Cu2Sn (space group P4/nmm) was studied in DFT-r2SCAN, where its shear modulus equals 38.4 GPa, its Young's modulus equals 103 GPa, its Poisson ratio equals 0.34, its density equals 8.67 g/cm³, its hydrostatic bulk modulus equals 103 GPa and its universal anisotropy index equals 0.12.
SnN₂Se₂ (space group C2/m) was studied in r2SCAN+rVV10, where its shear modulus equals 11.2 GPa, its Young's modulus equals 27.8 GPa, its Poisson ratio equals 0.24, its density equals 4.10 g/cm³, its hydrostatic bulk modulus equals 11.1 GPa and its universal anisotropy index equals 8.8.
Sc₁₂AgAl₃ (space group P4/mmm) was studied in DFT-r2SCAN, where its shear modulus equals 36.7 GPa, its Young's modulus equals 92.5 GPa, its Poisson ratio equals 0.26, its density equals 3.45 g/cm³, its hydrostatic bulk modulus equals 64.8 GPa and its universal anisotropy index equals 0.31.
Within r2SCAN+rVV10, YScSbTe (space group R3m) is found to have a shear modulus of 38.8 GPa, a Young's modulus of 97.4 GPa, a Poisson ratio of 0.26, a density of 5.80 g/cm³, a hydrostatic bulk modulus of 66.6 GPa and a universal anisotropy index of 0.44.
Within DFT-r2SCAN, defect chalcopyrite HgAl₂Se₄ is found to have a shear modulus of 21.1 GPa, a Young's modulus of 53.4 GPa, a Poisson ratio of 0.27, a density of 5.19 g/cm³, a hydrostatic bulk modulus of 38.2 GPa and a universal anisotropy index of 0.95. When it is measured, the bulk modulus is 66 GPa (defect chalcopyrite, second-order Birch-Murnaghan fit, high-pressure X-ray diffraction). When HgAl2Se4 (spinel, Fd-3m) is measured, the density is 6.06 g/cm³ (metastable high-pressure phase, X-ray density).
YIrSi₃ (space group I4mm) was studied in DFT-r2SCAN, where its shear modulus equals 65.5 GPa, its Young's modulus equals 170 GPa, its Poisson ratio equals 0.30, its density equals 7.12 g/cm³, its hydrostatic bulk modulus equals 138 GPa and its universal anisotropy index equals 0.06.
Within DFT-r2SCAN, Ti₅BSb₃ (space group P6₃/mcm) is found to have a shear modulus of 84.4 GPa, a Young's modulus of 207 GPa, a Poisson ratio of 0.23, a density of 6.76 g/cm³, a hydrostatic bulk modulus of 126 GPa and a universal anisotropy index of 0.00.
Zr₅Al (space group Cmmm) was studied in DFT-r2SCAN, where its shear modulus equals 37.2 GPa, its Young's modulus equals 99.1 GPa, its Poisson ratio equals 0.33, its density equals 6.12 g/cm³, its hydrostatic bulk modulus equals 97.6 GPa and its universal anisotropy index equals 0.78.
Sc₂N (space group R3̄m) was studied in DFT-r2SCAN, where its shear modulus equals 56.1 GPa, its Young's modulus equals 143 GPa, its Poisson ratio equals 0.27, its density equals 3.60 g/cm³, its hydrostatic bulk modulus equals 104 GPa and its universal anisotropy index equals 2.8.
Within DFT-r2SCAN, Nd₂CuGe₂O₈ (space group Cm) is found to have a shear modulus of 41.6 GPa, a Young's modulus of 110 GPa, a Poisson ratio of 0.32, a density of 6.20 g/cm³, a hydrostatic bulk modulus of 90.8 GPa and a universal anisotropy index of 2.6.
Within DFT-r2SCAN, Zr₂RuSi₂ (space group C2/m) is found to have a shear modulus of 98.2 GPa, a Young's modulus of 247 GPa, a Poisson ratio of 0.26, a density of 6.65 g/cm³, a hydrostatic bulk modulus of 169 GPa and a universal anisotropy index of 0.36.
Within DFT-r2SCAN, Sc₂PdAl₈ (space group P4/mmm) is found to have a shear modulus of 70.3 GPa, a Young's modulus of 171 GPa, a Poisson ratio of 0.21, a density of 3.63 g/cm³, a hydrostatic bulk modulus of 99.6 GPa and a universal anisotropy index of 0.12.